Computed values

Formula & Space group & System & measured & Functional & Remark & Result \\
\hline
hexagonal Ga$_3$RuMg$_3$Ge$_2$ & P-62m, No. 189 & - & - & DFT-PBEsol & - & E$_f$ -0.22 eV/atom \\
tetragonal ordered CdGe$_{0.5}$Si$_{0.5}$As$_2$ & I-4, No. 82 & - & - & DFT-PBEsol & - & lowest zone-center optical phonon frequency (negative if imaginary) 43.04 cm-1; direction-averaged lattice contribution to the thermal conductivity at 300 K 6.309 W m-1 K-1; lattice thermal conductivity κ$_⊥$ (normal to c) at 300 K 6.524 W m-1 K-1; c-axis κ$_{lat}$ at 300 K 5.880 W m-1 K-1; isotropic average of the lattice thermal conductivity tensor at 300 K in the absence of isotopic disorder 6.388 W m-1 K-1 \\
tetragonal GdTeF & P4/nmm, No. 129 & - & - & DFT-r2SCAN & - & B$_0$ 73 GPa \\
monoclinic Sr$_6$SSe$_3$Te$_2$ & C2/m, No. 12 & - & - & DFT-HSE06 & doubtful & effective mass of electrons 0.37 mₑ \\
SrBiS2Cl & C2/m & - & - & r2SCAN+D4 & doubtful: it includes the strain energy of another functional's geometry & E$_f$ -1.59 eV/atom \\
hexagonal RhCaP & P6$_3$/mmc, No. 194 & - & - & DFT-r2SCAN & - & N(E) within ~0.2 eV of E$_F$ 0.646 states/eV per atom; polarization-averaged intraband plasma energy 5.770 eV; ab-plane unscreened plasma frequency 6.859 eV; Drude plasma energy ħω_p along the c axis 2.404 eV; direction-averaged ρλ 10.16 10⁻¹⁶ Ω m²; in-plane ρλ product 7.511 10⁻¹⁶ Ω m² \\
rock-salt zinc monoxide & Fm-3m, No. 225 & - & ZnO (phase not stated): band gap = 3.37 eV (bulk literature value) & DFT-HSE06 & - & calculated VBM–CBM gap 2.74 eV \\
orthorhombic AlCu$_4$W & Cmmm, No. 65 & - & - & DFT-r2SCAN & - & volume per atom 12.7 Å³ per atom \\
tetragonal PtSr$_2$H$_4$ & I4/mmm, No. 139 & - & - & DFT-PBEsol & without LO-TO splitting & highest phonon wavenumber at q = 0 (without LO–TO splitting) 1994 cm-1 \\
orthorhombic NbTa$_2$MoC$_4$ & Pmmm, No. 47 & - & - & DFT-r2SCAN & - & N(E) within ~0.2 eV of E$_F$ 0.393 states/eV per atom \\
monoclinic ordered CuGaSe$_{0.5}$Te$_{1.5}$ & C2, No. 5 & biaxially strained by -3.6% in the (001) plane, cell otherwise fixed & - & DFT-r2SCAN & - & lowest zone-center optical phonon frequency (negative if imaginary) 54.19 cm-1 \\
monoclinic ordered In$_{0.5}$Al$_{0.25}$Ga$_{0.25}$P$_{0.5}$Sb$_{0.5}$ & Cm, No. 8 & -0.8% biaxial strain parallel to (010) & - & DFT-r2SCAN & - & E(ε) − E(0) 1.393 meV/atom; mean in-plane normal stress in the tension-positive convention -1.036 GPa \\